Relaxed structures from a DFT study of the etch step (*Ge)GeF3 + H2O(g) → *GeH + GeF3(OH)(g) (H2O breaking the last Ge-Ge back bond) on Ge(111), with one H on each top Ge atom

They can include metastable forms, forms that only their symmetry keeps from distorting, and reference structures, such as a clean host or a free molecule. Many lattices were held, and may come from another functional. Learned potentials proposed many of the starting structures, and made any amorphous part.

A slab (3 F, 55 Ge and 17 H atoms), relaxed in r2SCAN+rVV10 with the first 27 atoms held:
75
Lattice="11.9997 0 0 -5.9999 10.3921 0 0 0 25" pbc="T T F"
H 0 0 6
H 4 0 6
H 8 0 6
H -2 3.464 6
H 2 3.464 6
H 6 3.464 6
H -4 6.928 6
H 0 6.928 6
H 4 6.928 6
Ge 0 0 7.541
Ge 4 0 7.541
Ge 8 0 7.541
Ge -2 3.464 7.541
Ge 2 3.464 7.541
Ge 6 3.464 7.541
Ge -4 6.928 7.541
Ge 0 6.928 7.541
Ge 4 6.928 7.541
Ge 0 2.309 8.358
Ge 4 2.309 8.358
Ge 8 2.309 8.358
Ge -2 5.773 8.358
Ge 2 5.773 8.358
Ge 6 5.773 8.358
Ge -4 9.237 8.358
Ge 0 9.237 8.358
Ge 4 9.237 8.358
Ge -0.006 2.298 10.797
Ge 3.992 2.294 10.794
Ge 7.995 2.296 10.797
Ge -2.005 5.758 10.798
Ge 1.991 5.759 10.798
Ge 5.998 5.76 10.797
Ge -3.995 9.229 10.793
Ge -0.008 9.23 10.793
Ge 3.997 9.229 10.796
Ge 1.994 1.143 11.618
Ge 5.995 1.144 11.617
Ge 9.997 1.143 11.62
Ge -0.005 4.604 11.621
Ge 3.996 4.602 11.609
Ge 7.996 4.603 11.621
Ge -2 8.066 11.618
Ge 1.993 8.073 11.603
Ge 6.004 8.073 11.6
Ge 1.965 8.092 14.044
Ge 6.04 8.091 14.043
Ge 2.002 1.141 14.062
Ge 5.999 1.145 14.061
Ge 10.003 1.142 14.064
Ge 0.002 4.606 14.066
Ge 4.002 4.566 14.052
Ge 8.003 4.604 14.065
Ge -1.995 8.069 14.061
Ge 4.005 6.919 14.71
Ge -1.996 10.378 14.847
Ge 1.995 3.446 14.863
Ge 6.012 3.448 14.866
Ge 10.004 3.449 14.852
Ge -3.988 6.909 14.858
Ge -0.002 6.909 14.863
Ge -5.997 10.387 14.861
Ge 2.003 10.389 14.857
H -1.992 3.449 16.4
H 2.016 3.454 16.409
H 5.997 3.452 16.412
H 0.016 6.926 16.408
H 7.998 6.925 16.404
H -1.993 10.377 16.395
H 2.003 10.366 16.404
H 6.01 10.368 16.407
Ge 3.98 6.897 17.127
F 2.532 6.214 17.792
F 5.249 5.973 17.857
F 4.101 8.443 17.899

A slab (3 F, 55 Ge and 17 H atoms), relaxed in r2SCAN+rVV10 with the first 27 atoms held:
75
Lattice="11.9997 0 0 -5.9999 10.3921 0 0 0 25" pbc="T T F"
H 0 0 6
H 4 0 6
H 8 0 6
H -2 3.464 6
H 2 3.464 6
H 6 3.464 6
H -4 6.928 6
H 0 6.928 6
H 4 6.928 6
Ge 0 0 7.541
Ge 4 0 7.541
Ge 8 0 7.541
Ge -2 3.464 7.541
Ge 2 3.464 7.541
Ge 6 3.464 7.541
Ge -4 6.928 7.541
Ge 0 6.928 7.541
Ge 4 6.928 7.541
Ge 0 2.309 8.358
Ge 4 2.309 8.358
Ge 8 2.309 8.358
Ge -2 5.773 8.358
Ge 2 5.773 8.358
Ge 6 5.773 8.358
Ge -4 9.237 8.358
Ge 0 9.237 8.358
Ge 4 9.237 8.358
Ge -0.012 2.3 10.795
Ge 3.987 2.293 10.794
Ge 7.985 2.301 10.796
Ge -2.012 5.763 10.796
Ge 1.984 5.764 10.797
Ge 5.989 5.763 10.796
Ge -4.004 9.231 10.794
Ge -0.014 9.229 10.796
Ge 3.989 9.231 10.797
Ge 1.987 1.145 11.617
Ge 5.99 1.144 11.62
Ge 9.988 1.146 11.613
Ge -0.013 4.608 11.616
Ge 3.987 4.602 11.605
Ge 7.988 4.609 11.617
Ge -2.009 8.069 11.62
Ge 1.987 8.074 11.612
Ge 5.995 8.074 11.605
Ge 3.99 4.564 14.047
Ge 6.034 8.085 14.049
Ge 1.99 1.145 14.061
Ge 5.991 1.14 14.066
Ge 9.992 1.141 14.055
Ge -0.008 4.608 14.059
Ge 7.993 4.604 14.06
Ge -2.005 8.074 14.065
Ge 1.963 8.091 14.057
Ge 4.001 6.91 14.72
Ge 9.995 3.448 14.844
Ge 1.982 3.449 14.863
Ge 6.002 3.449 14.857
Ge -0.01 6.909 14.862
Ge 8.007 6.906 14.862
Ge -2.01 10.383 14.851
Ge 1.997 10.39 14.865
Ge 5.991 10.384 14.855
H 9.999 3.447 16.392
H 2 3.456 16.408
H 5.99 3.464 16.404
H 0.013 6.914 16.409
H 7.994 6.915 16.408
H -2.02 10.388 16.399
H 2.005 10.378 16.41
H 5.989 10.364 16.402
Ge 3.99 6.884 17.146
F 3.669 5.334 17.849
F 5.466 7.376 17.908
F 2.792 7.916 17.855

A slab (3 F, 55 Ge and 17 H atoms), relaxed in r2SCAN+rVV10 with the first 27 atoms held:
75
Lattice="11.9997 0 0 -5.9999 10.3921 0 0 0 27.5" pbc="T T F"
H 0 0 6
H 4 0 6
H 8 0 6
H -2 3.464 6
H 2 3.464 6
H 6 3.464 6
H -4 6.928 6
H 0 6.928 6
H 4 6.928 6
Ge 0 0 7.541
Ge 4 0 7.541
Ge 8 0 7.541
Ge -2 3.464 7.541
Ge 2 3.464 7.541
Ge 6 3.464 7.541
Ge -4 6.928 7.541
Ge 0 6.928 7.541
Ge 4 6.928 7.541
Ge 0 2.309 8.358
Ge 4 2.309 8.358
Ge 8 2.309 8.358
Ge -2 5.773 8.358
Ge 2 5.773 8.358
Ge 6 5.773 8.358
Ge -4 9.237 8.358
Ge 0 9.237 8.358
Ge 4 9.237 8.358
Ge 0.003 2.31 10.798
Ge 4.001 2.303 10.793
Ge 8 2.307 10.797
Ge -1.997 5.77 10.797
Ge 1.999 5.773 10.795
Ge 6.007 5.77 10.796
Ge -3.992 9.242 10.793
Ge -0.004 9.24 10.792
Ge 4.003 9.243 10.795
Ge 2.003 1.156 11.622
Ge 6.003 1.154 11.619
Ge 10.003 1.157 11.622
Ge 0.004 4.618 11.623
Ge 4.002 4.614 11.599
Ge 8.006 4.615 11.621
Ge -1.996 8.078 11.618
Ge 1.999 8.086 11.598
Ge 6.01 8.084 11.596
Ge 4.004 4.577 14.042
Ge 1.968 8.103 14.039
Ge 6.042 8.104 14.036
Ge 2.004 1.154 14.065
Ge 6.001 1.152 14.062
Ge 10.003 1.155 14.066
Ge 0.002 4.618 14.068
Ge 8.002 4.617 14.065
Ge -1.997 8.084 14.062
Ge 4.007 6.93 14.693
Ge 0.003 0.007 14.861
Ge 8.005 0.006 14.861
Ge -1.997 3.463 14.856
Ge 1.997 3.461 14.86
Ge 6.011 3.458 14.861
Ge -3.989 6.921 14.86
Ge -0.002 6.923 14.859
Ge -1.996 10.39 14.854
H -1.994 3.46 16.404
H 2.022 3.467 16.406
H 5.992 3.462 16.407
H 0.02 6.94 16.405
H 7.993 6.936 16.406
H -1.991 10.388 16.402
H 2 10.372 16.407
H 6.01 10.371 16.406
Ge 4.038 6.958 17.104
F 5.417 6.18 17.809
F 4.063 8.546 17.798
F 2.69 6.191 17.874

A slab (3 F, 55 Ge, 19 H and 1 O atoms), relaxed in r2SCAN+rVV10 with the first 27 atoms held:
78
Lattice="11.9997 0 0 -5.9999 10.3921 0 0 0 27.5" pbc="T T F"
H 0 0 6
H 4 0 6
H 8 0 6
H -2 3.464 6
H 2 3.464 6
H 6 3.464 6
H -4 6.928 6
H 0 6.928 6
H 4 6.928 6
Ge 0 0 7.541
Ge 4 0 7.541
Ge 8 0 7.541
Ge -2 3.464 7.541
Ge 2 3.464 7.541
Ge 6 3.464 7.541
Ge -4 6.928 7.541
Ge 0 6.928 7.541
Ge 4 6.928 7.541
Ge 0 2.309 8.358
Ge 4 2.309 8.358
Ge 8 2.309 8.358
Ge -2 5.773 8.358
Ge 2 5.773 8.358
Ge 6 5.773 8.358
Ge -4 9.237 8.358
Ge 0 9.237 8.358
Ge 4 9.237 8.358
Ge -0.007 2.307 10.796
Ge 4 2.309 10.78
Ge 8.008 2.308 10.797
Ge -2 5.773 10.795
Ge 1.997 5.774 10.799
Ge 6.006 5.774 10.8
Ge -3.997 9.237 10.795
Ge 0 9.238 10.794
Ge 4.002 9.241 10.804
Ge 2.004 1.157 11.59
Ge 6 1.157 11.591
Ge 10.002 1.151 11.646
Ge -0.001 4.616 11.616
Ge 4.002 4.613 11.597
Ge 8.005 4.616 11.621
Ge -1.997 8.081 11.614
Ge 2.003 8.084 11.625
Ge 6.003 8.085 11.627
Ge 2.012 1.16 14.02
Ge 5.995 1.161 14.022
Ge 4 4.583 14.037
Ge 10.004 1.148 14.104
Ge 0 4.614 14.057
Ge 8.004 4.61 14.063
Ge -1.996 8.087 14.057
Ge 1.968 8.107 14.078
Ge 6.036 8.098 14.083
Ge 3.999 6.922 14.748
Ge 4.004 0.01 14.827
Ge 1.994 3.454 14.843
Ge 6.006 3.456 14.848
Ge 0.034 0.02 14.856
Ge 7.977 0.023 14.861
Ge -1.995 3.464 14.861
Ge -3.979 6.914 14.863
Ge -0.009 6.917 14.862
H 4.005 0.027 16.376
H 0.183 0.065 16.392
H 7.851 0.054 16.398
H 2.001 3.438 16.387
H 6.004 3.431 16.392
H -1.99 3.48 16.409
H -3.973 6.918 16.409
H -0.001 6.921 16.41
Ge 4.057 6.621 17.155
O 4.044 9.37 17.253
F 4.015 4.914 17.514
H 4.837 9.36 17.804
H 3.312 9.224 17.867
F 5.49 7.083 18.028
F 2.732 7.156 18.155

A slab (3 F, 55 Ge, 19 H and 1 O atoms), relaxed in r2SCAN+rVV10 with the first 27 atoms held:
78
Lattice="11.9997 0 0 -5.9999 10.3921 0 0 0 27.5" pbc="T T F"
H 0 0 6
H 4 0 6
H 8 0 6
H -2 3.464 6
H 2 3.464 6
H 6 3.464 6
H -4 6.928 6
H 0 6.928 6
H 4 6.928 6
Ge 0 0 7.541
Ge 4 0 7.541
Ge 8 0 7.541
Ge -2 3.464 7.541
Ge 2 3.464 7.541
Ge 6 3.464 7.541
Ge -4 6.928 7.541
Ge 0 6.928 7.541
Ge 4 6.928 7.541
Ge 0 2.309 8.358
Ge 4 2.309 8.358
Ge 8 2.309 8.358
Ge -2 5.773 8.358
Ge 2 5.773 8.358
Ge 6 5.773 8.358
Ge -4 9.237 8.358
Ge 0 9.237 8.358
Ge 4 9.237 8.358
Ge -0.001 2.311 10.793
Ge 4 2.311 10.793
Ge 7.999 2.314 10.794
Ge -2.003 5.768 10.797
Ge 2.001 5.77 10.796
Ge 6.003 5.775 10.803
Ge -4.004 9.236 10.797
Ge 0 9.236 10.787
Ge 4.004 9.236 10.797
Ge 2.001 1.156 11.605
Ge 6.001 1.151 11.599
Ge 9.999 1.156 11.607
Ge 0.001 4.617 11.617
Ge 4.004 4.619 11.623
Ge 8 4.617 11.635
Ge -1.998 8.081 11.6
Ge 2.001 8.082 11.602
Ge 6.001 8.082 11.638
Ge 6.001 1.147 14.034
Ge 2.001 1.158 14.044
Ge 9.996 1.159 14.048
Ge -1.989 8.085 14.04
Ge 1.998 8.082 14.043
Ge 0.001 4.617 14.061
Ge 4.007 4.612 14.072
Ge 7.996 4.603 14.086
Ge 5.991 8.091 14.092
Ge 0 0.022 14.843
Ge 4.001 -0.001 14.827
Ge 2.002 3.462 14.846
Ge -3.984 6.93 14.824
Ge 0.005 6.927 14.842
Ge 3.987 6.925 14.845
Ge 2.001 10.389 14.83
Ge 5.998 3.437 14.856
Ge -1.994 3.46 14.859
H 0.006 0.063 16.389
H -1.986 3.449 16.409
H 2.004 3.449 16.396
H 5.999 3.351 16.396
H 0.013 6.94 16.392
H 3.927 6.947 16.386
H -3.907 6.951 16.386
H -1.993 10.386 16.378
H 1.998 10.383 16.38
H 6.995 8.208 17.415
F 5.903 5.473 17.642
O 6.199 8.31 17.959
Ge 5.761 6.811 18.7
F 4.148 6.917 19.22
F 6.713 6.421 20.059

A slab (3 F, 55 Ge, 19 H and 1 O atoms), relaxed in r2SCAN+rVV10 with the first 27 atoms held:
78
Lattice="11.9997 0 0 -5.9999 10.3921 0 0 0 27.5" pbc="T T F"
H 0 0 6
H 4 0 6
H 8 0 6
H -2 3.464 6
H 2 3.464 6
H 6 3.464 6
H -4 6.928 6
H 0 6.928 6
H 4 6.928 6
Ge 0 0 7.541
Ge 4 0 7.541
Ge 8 0 7.541
Ge -2 3.464 7.541
Ge 2 3.464 7.541
Ge 6 3.464 7.541
Ge -4 6.928 7.541
Ge 0 6.928 7.541
Ge 4 6.928 7.541
Ge 0 2.309 8.358
Ge 4 2.309 8.358
Ge 8 2.309 8.358
Ge -2 5.773 8.358
Ge 2 5.773 8.358
Ge 6 5.773 8.358
Ge -4 9.237 8.358
Ge 0 9.237 8.358
Ge 4 9.237 8.358
Ge 0.002 2.315 10.796
Ge 4.005 2.305 10.791
Ge 8.002 2.309 10.791
Ge -1.994 5.771 10.796
Ge 1.995 5.769 10.797
Ge 6.003 5.78 10.8
Ge -3.999 9.238 10.793
Ge 0.001 9.241 10.792
Ge 4.009 9.235 10.8
Ge 2.004 1.155 11.603
Ge 6.007 1.155 11.617
Ge 10.003 1.155 11.606
Ge 0.002 4.618 11.639
Ge 4.003 4.616 11.602
Ge 8.003 4.618 11.606
Ge -1.997 8.083 11.603
Ge 2.002 8.082 11.603
Ge 6.01 8.085 11.643
Ge 2.01 1.163 14.039
Ge 10.002 1.159 14.045
Ge 4.001 4.586 14.046
Ge 8.007 4.616 14.045
Ge -1.982 8.086 14.039
Ge 1.981 8.095 14.048
Ge 6.004 1.155 14.062
Ge 0.008 4.621 14.09
Ge 6.056 8.109 14.105
Ge 4.021 6.932 14.74
Ge -1.999 3.462 14.849
Ge -1.999 10.39 14.838
Ge 0.008 0.037 14.851
Ge 8.011 0.006 14.852
Ge 2.004 3.454 14.866
Ge 6.014 3.466 14.851
Ge -3.954 6.911 14.853
Ge 0 6.932 14.866
H 0.011 0.109 16.394
H 2.035 3.398 16.407
H 9.982 3.447 16.397
H 6.007 3.477 16.399
H -3.891 6.872 16.396
H -0.029 6.979 16.408
H -2.005 10.383 16.387
H 2.02 10.382 16.399
Ge 3.719 6.752 17.142
F 2.216 5.87 17.315
O 5.994 8.08 17.541
F 4.741 5.75 18.141
H 6.258 7.35 18.117
F 3.346 8.137 18.137
H 5.489 8.671 18.115

A slab (3 F, 55 Ge, 19 H and 1 O atoms), relaxed in r2SCAN+rVV10 with the first 27 atoms held:
78
Lattice="11.9997 0 0 -5.9999 10.3921 0 0 0 27.5" pbc="T T F"
H 0 0 6
H 4 0 6
H 8 0 6
H -2 3.464 6
H 2 3.464 6
H 6 3.464 6
H -4 6.928 6
H 0 6.928 6
H 4 6.928 6
Ge 0 0 7.541
Ge 4 0 7.541
Ge 8 0 7.541
Ge -2 3.464 7.541
Ge 2 3.464 7.541
Ge 6 3.464 7.541
Ge -4 6.928 7.541
Ge 0 6.928 7.541
Ge 4 6.928 7.541
Ge 0 2.309 8.358
Ge 4 2.309 8.358
Ge 8 2.309 8.358
Ge -2 5.773 8.358
Ge 2 5.773 8.358
Ge 6 5.773 8.358
Ge -4 9.237 8.358
Ge 0 9.237 8.358
Ge 4 9.237 8.358
Ge -0.001 2.315 10.796
Ge 4.002 2.304 10.791
Ge 7.998 2.309 10.791
Ge -1.996 5.771 10.796
Ge 1.994 5.77 10.797
Ge 6.001 5.78 10.8
Ge -4.002 9.237 10.793
Ge -0.002 9.241 10.791
Ge 4.006 9.235 10.8
Ge 2 1.155 11.603
Ge 6.004 1.155 11.618
Ge 9.999 1.155 11.607
Ge 0 4.618 11.638
Ge 4 4.616 11.6
Ge 8.001 4.617 11.606
Ge -2 8.082 11.603
Ge 1.999 8.082 11.603
Ge 6.006 8.085 11.645
Ge 2.006 1.162 14.038
Ge 9.998 1.157 14.046
Ge 3.999 4.586 14.044
Ge 8.004 4.614 14.045
Ge -1.987 8.084 14.039
Ge 1.977 8.093 14.048
Ge 6 1.153 14.062
Ge 0.004 4.62 14.087
Ge 6.054 8.11 14.108
Ge 4.017 6.931 14.74
Ge 9.998 3.46 14.85
Ge -2.003 10.389 14.836
Ge 0.005 0.038 14.853
Ge 8.007 0.004 14.853
Ge 2.001 3.455 14.863
Ge 6.011 3.464 14.851
Ge -3.958 6.908 14.854
Ge -0.004 6.93 14.863
H 0.009 0.113 16.395
H 2.032 3.403 16.405
H 9.982 3.447 16.398
H 6.004 3.475 16.398
H -3.889 6.866 16.396
H -0.028 6.975 16.405
H -2.006 10.382 16.384
H 2.016 10.378 16.4
Ge 3.73 6.754 17.147
F 2.231 5.877 17.355
O 6.055 8.11 17.547
F 4.779 5.763 18.128
H 6.299 7.365 18.111
F 3.387 8.149 18.136
H 5.528 8.682 18.119
